Calculated properties

LiTiCl$_{4}$ (C2, #5) was studied in r2SCAN+rVV10, where its volume equals 21 Å³ per atom.
Within r2SCAN+rVV10, Mg$_{2}$FeH$_{4}$ (Cmcm, #63) is found to have a density of 2.89 g/cm³, an energy above competing phases of 64 meV/atom and a cohesive energy of 2.78 eV/atom.